monoclinic CoPSe (space group P21/c) by DFT-PBEsol -> lowest optical phonon frequency at Γ (imaginary shown as negative) 129.4 1/cm
orthorhombic YMn2B6 (space group Immm) by SevenNet-l3i5 (machine-learned potential) -> lowest optical phonon frequency at Γ (imaginary shown as negative) 141.0 1/cm
cubic Ni8N (space group Fm-3m) by MACE-MPA-0 (machine-learned potential) -> lowest optical phonon frequency at Γ (imaginary shown as negative) 111.0 1/cm
TiVCu (space group Cmmm) by DFT-HSE06 -> lowest optical phonon frequency at Γ (imaginary shown as negative) -162.1 1/cm
perovskite YRuO3 by SevenNet-0 (machine-learned potential) -> lowest optical phonon frequency at Γ (imaginary shown as negative) 61.82 1/cm
WMn2Zn (space group P4/mmm) by DFT-PBEsol -> lowest optical phonon frequency at Γ (imaginary shown as negative) 133.6 1/cm
trigonal Ge4Sn2STe5 (space group P3m1) by DFT-PBEsol -> lowest optical phonon frequency at Γ (imaginary shown as negative) 33.48 1/cm
rhombohedral RbUF6 (space group R-3) by DFT-PBEsol -> lowest optical phonon frequency at Γ (imaginary shown as negative) 51.22 1/cm
tetragonal C8H32N4O16P4 (space group I-4) by rVV10 -> lowest optical phonon frequency at Γ (imaginary shown as negative) 51.39 1/cm
orthorhombic ordered PtGe1.5Si0.5 (space group Aem2) by PET-OMat-S (machine-learned potential) -> lowest optical phonon frequency at Γ (imaginary shown as negative) 25.37 1/cm
Ag4In3 (space group I4/mmm) by MACE-MPA-0 (machine-learned potential) -> lowest optical phonon frequency at Γ (imaginary shown as negative) 42.74 1/cm
Sr2FeO3H (space group Immm) by DFT-PBEsol (remark: doubtful) -> lowest optical phonon frequency at Γ (imaginary shown as negative) 125.8 1/cm